We ran r2SCAN on DyCuAl [P-62m] and found that its atomic volume is 18.9 Å3/atom.
We ran N12 on a (100)-oriented InGa$_4$As$_4$Sb surface [Imm2] (8.3 Å thick film) and found that its calculated band gap is 0.77 eV.
When Pd$_9$AgSn$_2$ [P4/mmm] is calculated with HSE06, the density of states within about 0.4 eV of the Fermi energy is 0.520 states/eV per atom.
In the lab, undoped MgSe (zinc blende, F-43m) shows a band gap of 4.05 eV (300 K). When Sn substituting for Mg in zinc-blende MgSe [F-43m] (1 in 27) is calculated with HSE06, the calculated largest energy gap near the Fermi level is 1.862 eV and the calculated energy of the lowest unoccupied state relative to the highest occupied state is 1.862 eV.
We ran r2SCAN on a neutral In vacancy in AuAg6In2 [C2/m] (36-atom cell) and found that its mean outward NN displacement Δr around the defect is -0.060 Å and its max. displacement of host atoms is 0.119 Å.
We ran r2SCAN on HfTi$_2$Zn$_3$ [P4/mmm] and found that its formation energy from the elements is -0.23 eV/atom.
When N substituting for S (4-fold site) in SnS [Amm2] (1 in 12) is calculated with HSE06, the density of states within about 0.4 eV of the Fermi energy is 0.134 states/eV per atom.
We ran LDA on a neutral Cu monovacancy (site 1 of 5) in YHfCu$_{10}$ [Pmmm] (vs. pure elements, 24 atoms/cell) (remark: doubtful: it includes the strain energy of another functional's geometry) and found that its formation energy is 1.63 eV.
We ran r2SCAN on a (100)-oriented Co$_3$Al$_2$B$_2$ surface [Cmmm] (7.3 Å thick film) and found that its density of states within about 0.2 eV of the Fermi energy is 0.386 states/eV per atom, its electron spin polarization in an energy window around E$_F$ is -9.73 % and its largest local magnetic moment (spin contribution) is 1.455 μ_B.
When a (11-20)-oriented YZrPSe surface [R3m] (3.8 Å thick film) is calculated with PET-OMat-S (machine-learned potential), the surface energy σ is 1.07 J m-2.
We ran HSE06 on substitutional Mo on the Bi site in CaBi$_2$O$_6$ [P4$_2$/mnm] (1 of 8 replaced) (remark: doubtful: a missing or small moment may come from starting with too little spin, or none) and found that its calculated largest energy gap near the Fermi level is 0.906 eV and its calculated energy of the lowest unoccupied state relative to the highest occupied state is 0.000 eV.
We ran r2SCAN on substitutional Sb on the P site in AgCu$_2$PS$_4$ [Pmn2$_1$] (1 of 4 replaced) and found that its substitution energy is 0.85 eV.
We ran r2SCAN on Ag substituting for Ca in Ca2Ta2O7 [Fd-3m] (1 in 8) and found that its total magnetic moment per cell is 1 μ_B and its largest local magnetic moment (spin contribution) is 0.405 μ_B.
When substitutional O on the N site in Zr$_6$In$_2$N [Fm-3m] (1 of 4 replaced) is calculated with MACE-MPA-0 (machine-learned potential), the substitution energy is -1.64 eV.
When a (001)-oriented Hf$_5$TaRu$_6$ surface [Immm] (13.6 Å thick film) is calculated with HSE06, the calculated band gap is 0.00 eV.
When a (11-20) film of CoNiCu3 (about 7 Å thick, with Ru for the outermost Co) is calculated with HSE06 (remark: doubtful), the E$_{vac}$ − E$_F$ is 4.26 eV.
When the (100) surface of Na2CdSnS4 [I-4] (12.9 Å film) is calculated with r2SCAN, the surface energy σ is 0.38 J m-2.
We ran r2SCAN on Ir$_5$In$_3$ [Cmmm] and found that its density of states within about 0.4 eV of the Fermi energy is 0.822 states/eV per atom.
When a free-standing 2D crystal of Hf$_5$S$_8$Se$_2$ [C2/m] (layer count 1) is calculated with mTASK, the conduction band minimum below the vacuum level is 4.47 eV.
We ran EAM (force field) on the (10-10) surface of WPt5 [R32] (8.3 Å film) and found that its surface energy σ is 2.38 J m-2.
We ran PBEsol on the neutral C interstitial in ScPd$_5$Te [P4/mmm] (vs. pure elements, 28 atoms/cell) and found that its formation energy is 2.92 eV.
When Ti3NbAl6Pt6 [Pmm2] is calculated with r2SCAN, the average distance between Ti and its 12 nearest neighbours is 2.788 Å.
We ran HSE06 on a neutral Sc-on-Ir antisite defect in Sc$_3$Ir$_3$Ge$_2$Si [P31m] (supercell of 27 atoms) and found that its density of states within about 0.4 eV of the Fermi energy is 0.172 states/eV per atom.
We ran PBEsol on a neutral Al monovacancy (next to 4 Al, 4 Pt and 4 W) in WPtAl [I-4m2] (supercell of 24 atoms) and found that its density of states within about 0.4 eV of the Fermi energy is 0.555 states/eV per atom.